First-principles data

r2SCAN + spin-orbit coupling predicts that positive charge carriers (holes) in BiRhHf in F-43m (remark: The undoped crystal's own electrons and holes change the coefficient by 10 μV/K or more up to 10¹⁸ per cm³ at 600 K and up to 10¹⁹ at 900 K, and the second set's often at heavier doping and lower temperature too. Those values hang on the gap, and on giving electrons and holes the same relaxation time. HSE06 gives these bands a gap of 0.76 eV) has a thermopower S with 1e+18 carriers/cm³ at 900 K of 49 uV/K, a thermopower S with 1e+19 carriers/cm³ at 900 K of 413 uV/K, a thermopower S with 1e+20 carriers/cm³ at 900 K of 284 uV/K and a thermopower S with 1e+21 carriers/cm³ at 900 K of 125 uV/K.
r2SCAN + spin-orbit coupling predicts that positive charge carriers (holes) in Bi₂Te₂Se in P2₁/m (remark: The undoped crystal's own electrons and holes change the coefficient by 10 μV/K or more up to 10¹⁹ per cm³ at 300 K, up to 10²⁰ at 600 K and up to 10²¹ at 900 K, and the second set's often at heavier doping and lower temperature too. Those values, of which some even have their sign reversed, hang on the gap, and on giving electrons and holes the same relaxation time. r2SCAN usually makes a gap too narrow. HSE06 gives these bands a gap of 0.17 eV) has a thermopower S with 1e+18 carriers/cm³ at 900 K of -129 uV/K, a thermopower S with 1e+19 carriers/cm³ at 900 K of -123 uV/K, a thermopower S with 1e+20 carriers/cm³ at 900 K of -61 uV/K and a thermopower S with 1e+21 carriers/cm³ at 900 K of 113 uV/K.